Calculated properties

amorphous In-Ga-Zn-O (In:Ga:Zn = 1:4:1), In atom (bonded to 6 O; 2.80 Å from the defect) at interstitial H (charge +1; as a hydroxyl; nearest metals Ga at 2.3 Å, Zn at 2.3 Å, Ga at 2.4 Å, Ga at 2.5 Å and In at 2.8 Å) by r2SCAN (remark: such values missed their lab check, which had only other elements; a learned potential made the glass; the sign means little, as η is near 1) -> C_Q (e²qQ/h) of ¹¹⁵In 192 MHz, asymmetry parameter η of the electric field gradient tensor 0.99
the gas-phase dissociative electron attachment e⁻ + Ni(OH)(iPr-amd) → Ni(iPr-amd) + OH⁻, iPr-amd: N,N'-diisopropylacetamidinato by r2SCAN-D4//ωB97X-D3(BJ) (remark: not checked against measurements) -> minimum energy thermochemically required for the reaction at 0 K 2.48 eV
SiH3SiH2 on δ-Ni2Si(100) in the b < a < c setting, Ni-terminated, precovered with Si (13.4 nm⁻²), 1.05 nm² cell by rev-vdW-DF2 (remark: this method missed its lab check on clean surfaces; the surface itself rearranges; a bond is so stretched that an adsorbate may be little more than its pieces; the clean surface was searched harder than the layer) -> shift in adsorption energy vs. the clean surface (positive if weaker) 1.69 eV
OH/H-terminated Ge(100)-(2×1), one of each per dimer, with all OH groups on the same side of the dimer row, reaction O-H* + InMe3 → O-InMe2* + CH4 (first ligand exchange), 1.28 nm² cell by RPBE//r2SCAN+rVV10 (remark: not checked against measurements) -> reactant adsorption energy (negative if bound) 0.15 eV, reaction energy ΔE, separated reactants → separated products -1.08 eV, reaction energy from separated reactants to adsorbed products, before desorption -1.00 eV, energy cost of desorbing the gaseous product from the surface -0.09 eV
rocksalt TiC, substitutional phosphorus on the titanium site by PBEsol (remark: not checked against measurements) -> ΔE^f (hydrostatic, ΔV/V0 = -1.5%) -75 meV, ΔE^f (hydrostatic, ΔV/V0 = +1.5%) 67 meV, formation energy relative to the unstrained crystal at -2% biaxial strain in the (001) plane -208 meV, formation energy relative to the unstrained crystal at +2% biaxial strain in the (001) plane 81 meV, ΔE^f (σ ∥ [100], ε = -1%) -39 meV, ΔE^f (σ ∥ [100], ε = +1%) 22 meV
AlN(10-10), with one OH on each top Al and one H on each top N, band of the Al-O stretch of OH bonded to Al (2 modes per cell) at the reacting site after the step O-H* + HfCl4 → O-HfCl3* + HCl, 0.9 nm² cell by rev-vdW-DF2 (remark: the product may have lower forms) -> intensity-weighted centroid of the harmonic frequencies 794 1/cm
reaction Hf(MeCp)(NH2)* → Hf(NH2)* + (MeCp)* on Hf/N-terminated HfN(100) by harmonic transition-state theory on r2SCAN+rVV10//rev-vdW-DF2 (remark: the same calculation in rev-vdW-DF2 missed its lab check on barriers) -> log₁₀ of the forward rate constant kf (s⁻¹) at 200 °C -6.7, log₁₀ of the forward rate constant kf (s⁻¹) at 300 °C -3.3, log₁₀ of the forward rate constant kf (s⁻¹) at 400 °C -0.8, log10(k_rev/s⁻¹) at 300 °C, per site at unit coverages 7.3
Ti at the Σ19 (331)[1-10] symmetric tilt grain boundary in fcc Al, substituting on the most open Al site, one solute atom per 0.87 nm² by r2SCAN (remark: this method missed its lab check; may depend on the cell's size) -> E_seg relative to a substitutional site in bulk Al (negative if bound) -0.04 eV
a-Ga-Zn-O (cation ratio Ga:Zn = 1:2), O atom (bonded to 1 Ga and 3 Zn at 1.82 to 2.19 Å), defect-free, quenched sample 4 by HSE06 on r2SCAN geometries (remark: such values missed their lab check; a learned potential made the glass) -> C_Q(¹⁷O) -2.66 MHz
(CH3)2NNH2 adsorbed on Ru(0001) precovered with 1.9 (Cp) per nm², 1.59 nm² cell by rev-vdW-DF2 -> net atoms-in-molecules (AIM) charge of the adsorbate 0.12 e, Δφ on adsorption -0.65 eV, highest harmonic wavenumber of the adsorbate 3315 1/cm
bond-breaking step that turns adsorbed HCO into adsorbed CH plus oxygen adatom on Si/Ti-terminated Ti5Si3(0001) by harmonic transition-state theory on rev-vdW-DF2 (remark: this method missed its lab check on barriers; the program warned about an electronic state; an adsorbed atom has sunk below the surface) -> log10(k_rev/s⁻¹) at 300 °C, per site at unit coverages -13.1
CH3C(C)(CH3)NH2* → CH3C(C)CH3* + NH2* on W(110) by rev-vdW-DF2 (remark: not checked against measurements) -> reaction energy with each species adsorbed separately -0.57 eV